Formula, Symmetry, Case, Functional, Remark, Electron affinity [eV], measured
BaGeLi₂S₄(100), I4̄2m, 13.4 Å thick film, r2SCAN, -, 3.74, -
ordered GaP₀.₅Sb₀.₅(112̄0), P3m1, 6.1 Å thick film, LDA, -, 4.90, -
AlSb, -, "(110) film, about 13 Å thick, with P for the outermost Sb", PBE, -, 4.36, -
MgTe, -, "(11-20) film, about 9 Å thick", PW91, -, 3.11, -
β-N₄Si₃(0001), P6₃/m, 5.9 Å thick film, r2SCAN, -, 3.70, N4Si3 (amorphous): electron affinity = 2 eV
WMoSe4, Pmma, "sheet, 1 layer", HSE06@PBE, -, 3.28, -
chalcopyrite CuAlS2, I-42d, "(110) surface, 3.8 Å film", PBE+D3, -, 3.31, -
Hg₂O₄Si, Fddd, "ultrathin sheet, 1-layer slab", PBE+D3(BJ), -, 3.86, -
ordered WSe₁.₅Te₀.₅, Pmn2₁, "ultrathin sheet, 2-layer", r2SCAN, doubtful, 3.38, -
S₂ScTl(112̄0), P6₃/mmc, 9.5 Å thick film, LDA, -, 3.18, -
Cd3Zn2S5, Cm, "(010) surface, 4.0 Å film", PBEsol, -, 3.65, -
Cd₅S₂Se₂Te(100), Imm2, 8.6 Å thick film, rev-vdW-DF2, -, 4.32, -
ordered Ge₀.₅Si₀.₅O₂(100), Pmn2₁, 4.2 Å thick film, LDA, -, 7.33, -
GaAl2NP2, I-4m2, "(100) surface, 7.3 Å film", PBE, -, 4.13, -
Zn6SeTe5, C2, "(100) surface, 6.4 Å film", r2SCAN, -, 3.64, -
NSr₂(112̄0), R3̄m, 7.6 Å thick film, LDA, -, 0.95, -
ordered Hf₀.₅Ti₀.₅O₂(001), P2₁, 10.1 Å thick film, PBEsol, -, 1.84, -
rock-salt AlN(110), -, 5.7 Å thick film, PBE, -, 3.81, "AlN (phase not stated): electron affinity = 1.9 eV (clean surface, approximate)"
ordered In₀.₅Al₀.₅N(112̄0), R3m, 9.9 Å thick film, LAK, -, 4.01, -
Sb₂SnTe₄, -, ultrathin sheet, PBEsol, -, 4.29, -
MgCd2ZnTe4, Cm, "(010) surface, 4.6 Å film", PBE0@PBE, -, 2.79, -
HfPtS₂Se₂(110), Imm2, 10.6 Å thick film, PBE, -, 5.34, -
gamma-TeO2, P212121, "(001) surface, 17.6 Å film", HSE06@PBE, -, 3.63, -
Bi₂SeTe₂, R3̄m, "ultrathin sheet, 2-layer", PBE+D3(BJ), -, 4.59, -